Simulation summary

crystal  space group  functional  reflectance (λ = 450 nm) [%]  reflectance (λ = 550 nm) [%]  reflectance (λ = 633 nm) [%]  reflectance (λ = 650 nm) [%]
Ni9Cr2Mo  P4/mmm, #123  r²SCAN  67  66  65  65